DFT results

Formula  Space group  Case  Method  Carbon-13 contact hyperfine coupling [MHz]  ¹³C anisotropic hyperfine parameter b (A∥ = a + 2b) [MHz]  ∫(ρ↑ − ρ↓) dV over the atom's Voronoi cell [electrons]  s contribution to the site's PAW-sphere spin magnetisation [electrons]  Np↑ − Np↓ in the atom's PAW sphere [electrons]
4H-SiC  P63mc, No. 186  Ti–S complex (TiSi–SC), 4H polytype, charge 0, spin 1, on the quasi-cubic site of C and the quasi-cubic site of Si, about C3v symmetry, nucleus: C with 4 Si at 1.87 to 1.89 Å, 4.06 Å from the atom with the most spin, mean of 6 alike  HSE06 hybrid DFT  6.06  0.45  0.008  0.002  0.003